formula, space group, system, theory, surface energy [J/m2]
NiPt3Co4, "Immm, #71", "(010)-oriented surface, 7.5 Å thick", r²SCAN, 2.3
PdScMg2, "F-43m, #216", "(110)-oriented surface, 9.4 Å thick", PET-OMat-S (machine-learned potential), 0.8